{"compound": "ScGaO₃(100) slab", "space_group": "Pnma", "system": "8.1 Å film", "method": "DFT-PBE", "surface energy [J/m²]": 1.33}
{"compound": "LiLaVO₄(100) slab", "space_group": "P4/nmm", "system": "3.8 Å film", "method": "DFT-r2SCAN", "remark": "doubtful: it includes the strain energy of another functional's geometry", "surface energy [J/m²]": 0.85}
{"compound": "C54 TiGe2", "space_group": "Fddd", "system": "(010) surface, 10.7 Å film", "method": "DFT-r2SCAN", "remark": "doubtful: it includes the strain energy of another functional's geometry", "surface energy [J/m²]": 1.34}
{"compound": "C3Si", "space_group": "R3m", "system": "(11-20) surface, 8.5 Å film", "method": "DFT (LDA)", "remark": "doubtful: it includes the strain energy of another functional's geometry", "surface energy [J/m²]": 2.28}